First-principles data

Formula; Space group; System; Functional; Remark; Formation energy [eV]
MnRuFeAl; R3m; neutral Mn-on-Al antisite, 32-atom cell, from the pure elements; MACE-MPA-0 (machine-learned potential); -; 1.23
trigonal In5GaP5As; #156; neutral In vacancy (V_In) (site 3 of 5), relative to the pure elements, supercell of 48 atoms; MACE-MPA-0 (machine-learned potential); -; 2.46
hexagonal intermetallic CaRh3Sn2; #183; neutral Sn antisite on the Rh site (Sn_Rh), relative to the pure elements, supercell of 36 atoms; PET-MAD-S 1.6 (machine-learned potential); -; 1.26
orthorhombic Ga8As5Sb3; #25; neutral Sb vacancy (V_Sb) (site 1 of 2), relative to the pure elements, supercell of 32 atoms; r2SCAN-L; doubtful: it includes the strain energy of another functional's geometry; 2.69
La2Pd4Ge3As; P4mm; neutral La vacancy (next to 4 As, 4 Ge and 8 Pd), 30-atom cell, from the pure elements; BEEF-vdW; doubtful: it includes the strain energy of another functional's geometry; 4.20
tetragonal intermetallic YTi3Pd12; #123; neutral Ti vacancy (V_Ti) (site 2 of 2), relative to the pure elements, supercell of 32 atoms; TM; doubtful: it includes the strain energy of another functional's geometry; 4.35
orthorhombic ZrGeSiN4; #24; neutral N vacancy (V_N) (4-fold site), relative to the pure elements, supercell of 28 atoms; PET-OMat-S (machine-learned potential); -; 2.29
triclinic intermetallic Mg2HfGa5; #2; neutral Hf vacancy (V_Hf), relative to the pure elements, supercell of 32 atoms; HSE06; doubtful: it includes the strain energy of another functional's geometry; 1.71
rhombohedral sodium mercury fluoride (Na3HgF6); #146; neutral Na vacancy (V_Na) (site 1 of 3), relative to the pure elements, supercell of 30 atoms; r2SCAN-L; doubtful: it includes the strain energy of another functional's geometry; 6.12
Ti2TaRu6Al3; P-3m1; neutral Ru vacancy (next to 4 Al, 3 Ta and 1 Ti), 36-atom cell, from the pure elements; PBEsol; -; 2.52
rhombohedral hafnium tantalum vanadium carbide (HfTaVC2); #160; neutral Ta antisite on the Hf site (Ta_Hf), relative to the pure elements, supercell of 35 atoms; r2SCAN+D3(BJ)-ATM; -; -0.08
Ca2AsI; R-3m; neutral Ca vacancy, 28-atom cell, from the pure elements; PBEsol; -; 4.51
NbRhPtPd; I-4m2; neutral Rh vacancy, 32-atom cell, from the pure elements; AM05; doubtful: it includes the strain energy of another functional's geometry; 2.49
Cs3TeO4F; P-43m; neutral Te vacancy, 36-atom cell, from the pure elements; SevenNet-l3i5 (machine-learned potential); -; 10.85
monoclinic indium gallium aluminum antimonide (InGa4AlSb6); #6; neutral In antisite on the Ga site (In_Ga) (site 1 of 4), relative to the pure elements, supercell of 24 atoms; vdW-DF; doubtful: it includes the strain energy of another functional's geometry; 0.53
monoclinic Pt2Se3Te; #10; neutral Te vacancy (V_Te), relative to the pure elements, supercell of 24 atoms; r²SCAN; doubtful: it includes the strain energy of another functional's geometry; 1.70
HfSn2GeO8; Cm; neutral O vacancy (site 6 of 8), 36-atom cell, from the pure elements; MACE-MPA-0 (machine-learned potential); -; 3.96
monoclinic Ca4PAsBr2; #10; neutral Br antisite on the P site (Br_P), relative to the pure elements, supercell of 32 atoms; PET-OMat-S (machine-learned potential); -; 0.41
MgRuNiGa; Pmmm; neutral H interstitial, 32-atom cell, from the pure elements; r2SCAN+rVV10; -; -0.12
hexagonal strontium nickel silicide (SrNi3Si2); #194; neutral Sr vacancy (V_Sr), relative to the pure elements, supercell of 36 atoms; mBEEF; doubtful: it includes the strain energy of another functional's geometry; 3.02
orthorhombic titanium molybdenum silicide (Ti3MoSi4); #36; neutral Ti antisite on the Mo site (Ti_Mo), relative to the pure elements, supercell of 32 atoms; HSE06; doubtful: it includes the strain energy of another functional's geometry; -1.29
hexagonal SrZnOTe; #186; neutral Zn antisite on the Sr site (Zn_Sr), relative to the pure elements, supercell of 32 atoms; HSE06; doubtful: it includes the strain energy of another functional's geometry; 4.14
orthorhombic barium terbium cobalt oxide (Ba2Tb2Co4O11); #47; neutral Co vacancy (V_Co) (6-fold site), relative to the pure elements, supercell of 38 atoms; PBEsol; -; 1.38
trigonal Hf4ZrS8Te2; #156; neutral Zr antisite on the Hf site (Zr_Hf) (site 4 of 4), relative to the pure elements, supercell of 45 atoms; PET-OMAD-S (machine-learned potential); doubtful: it includes the strain energy of another functional's geometry; -0.08
tetragonal AgIn3As2Se2; #115; neutral Ag vacancy (V_Ag), relative to the pure elements, supercell of 32 atoms; SG4; -; 0.68
In2Al2PSb3; Pm; neutral Sb vacancy (site 1 of 3), 32-atom cell, from the pure elements; r²SCAN; doubtful; 1.59
TaMo3Se7Te; Cm; neutral Mo vacancy (next to 6 Se), 24-atom cell, from the pure elements; r²SCAN; doubtful: it includes the strain energy of another functional's geometry; 4.07
rhombohedral intermetallic Ba2GaAl; #160; neutral Al vacancy (V_Al), relative to the pure elements, supercell of 28 atoms; PBEsol; -; 1.41
orthorhombic intermetallic La3Pd; #63; neutral La self-interstitial (La_i), supercell size: 24 atoms, chemical potential limit: Pd-rich; LDA; doubtful: it includes the strain energy of another functional's geometry; 1.07
cubic barium boride (BaB6); #221; neutral Ba self-interstitial (Ba_i), supercell size: 56 atoms, chemical potential limit: Ba-rich; MS-B86bl; -; 9.38
monoclinic intermetallic Zr4Zn2In5; #10; neutral Zr vacancy (V_Zr) (13-fold site), relative to the pure elements, supercell of 33 atoms; r²SCAN; -; 2.17
tetragonal magnesium vanadium rhodium boride (Mg2VRh5B2); #127; neutral Rh vacancy (Vac_Rh) (14-fold site), relative to the pure elements, supercell of 40 atoms; MS1; doubtful: it includes the strain energy of another functional's geometry; 3.02